Ag2 F7 Sc1 Zn1 [Imm2, No. 44], Zn-site In, 1-in-4 replacement / DFT (PBEsol) / substitution energy E_sub -0.1 eV